bimolecular gas-phase insertion step SiHCl + TiBr4 → Ti(SiHBrCl)Br3 by PW6B95-D3(BJ)//ωB97X-D3(BJ) (remark: the same calculation in ωB97M-V missed its lab check on transition metals' reaction enthalpies) => enthalpy change of the reaction at 298 K -126.1 kJ/mol
gas-phase reaction Ru(C6H6) + Si(OH)(NH2)3 → RuH(OSi(NH2)3)(C6H6), second reactant: a molecular model of a silanol on nitride; surface modeled: silicon nitride by PW6B95-D3(BJ)//ωB97X-D3(BJ) (ωB97X-V for some structures) (remark: not checked against measurements; the new group bends back onto the metal, which a surface may not allow) => enthalpy change of the reaction at 298 K -217.7 kJ/mol
gas-phase reaction SiH2I2 + Si(CH3)3(N(CH3)2) → SiH2IN(CH3)2 + SiI(CH3)3 by CCSD(T)//ωB97X-D3(BJ) (remark: not checked against measurements) => enthalpy change of the reaction at 298 K -36.6 kJ/mol
gas-phase formation of TiCl3I and SiH2ICH3 from Ti(CH3)Cl3 and SiH2I2 via ligand exchange by PBE0-D3(BJ)//ωB97X-D3(BJ) (remark: not checked against measurements) => enthalpy change of the reaction at 298 K -75.0 kJ/mol
gas-phase formation of WH2(O)F2 and BH2F from WH(O)F3 and BH3 via ligand exchange by PBE0-D3(BJ)//ωB97X-D3(BJ) (remark: not checked against measurements) => enthalpy change of the reaction at 298 K -35.5 kJ/mol
reaction of GeH4 with HN(CH3)2 to form GeH3N(CH3)2 and H2 in the gas phase by ωB97M-V//ωB97X-D3(BJ) => enthalpy change of the reaction at 298 K 11.4 kJ/mol, reaction Gibbs energy Δ_rG at 100 °C and 1 bar 19.5 kJ/mol, reaction Gibbs energy Δ_rG at 200 °C and 1 bar 21.1 kJ/mol, reaction Gibbs energy Δ_rG at 300 °C and 1 bar 22.3 kJ/mol, reaction Gibbs energy Δ_rG at 400 °C and 1 bar 23.2 kJ/mol
WBr5 + SiHCl3 → W(SiCl3)Br4 + HBr (silylation, gas phase) by r2SCAN-D4//ωB97X-D3(BJ) (remark: not checked against measurements; strong spin-orbit coupling is left out) => enthalpy change of the reaction at 298 K 85.0 kJ/mol
gas-phase protolysis TiCpCl3 + N2H4 → Ti(NH2NH)Cl3 + CpH by PBE0-D3(BJ)//ωB97X-D3(BJ) (remark: the same calculation in ωB97M-V missed its lab check on transition metals' reaction enthalpies) => enthalpy change of the reaction at 298 K 32.0 kJ/mol